Calculated properties

| Compound | Space group | System | Functional | Remark | Result |
|---|---|---|---|---|---|
| brucite-type H2CoO2 | - | sheet, 3 layers | r2SCAN+rVV10+SOC | doubtful | work function 1.82 eV |
| Al6P5As | C2 | - | DSH | - | calculated VBM–CBM gap 2.40 eV |
| InGa3Al2N6 | P3m1, No. 156 | - | PBE0@PBE | - | calculated largest eigenvalue gap in the neighborhood of the Fermi level 2.827 eV; calculated energy of the lowest unoccupied state relative to the highest occupied state 2.827 eV |
| CdHg2S3 | I-4m2, No. 119 | neutral vacancy on the S sublattice (VS) (next to 2 Cd and 2 Hg), 30-atom cell, from the pure elements | PBEsol | - | E_form 1.87 eV |